Calculated properties

crystal	symmetry	method	in-plane electron effective mass m*_ab [mₑ]	m_e*[001] [mₑ]
tetragonal Al2LiNaTe4	I-4	r²SCAN+rVV10	0.52	0.49